| compound | method | remark | result |
|---|---|---|---|
| gas-phase reaction Pt(CO)3(PEt3) → Pt(CO)2(PEt3) + CO | a collision-limit estimate on CCSD(T)//PBE0-D3(BJ) | not checked against measurements | log10 of an upper bound on the high-pressure rate constant in s⁻¹ (200 °C) 12.3 |
| the gas-phase reaction ZnCl2(C2H4) → ZnCl2 + C2H4 | a collision-limit estimate on r2SCAN-D4//PBE0-D3(BJ) | not checked against measurements; a ligand is only loosely held; at the collision or kT/h limit | log10 of an upper bound on the high-pressure rate constant in s⁻¹ (400 °C) 13.1 |